Computed values

Ge(100)-p(2×2) (clean, buckled dimers), surface Ge atom (bonded to 4 Ge, and to Zr of the adsorbate; 1.7 Å below the adsorbate-free surface's top heavy atom) beside the adsorbed product of the step ZrCl4 → ZrCl3* + Cl*, θ = 0.78 nm⁻² by r²SCAN on r²SCAN+rVV10 geometries (remark: the product may have lower forms) → Bader charge of Ge (ground state) -0.13 e, Bader charge of Ge (with the core hole, counting its charge) -0.45 e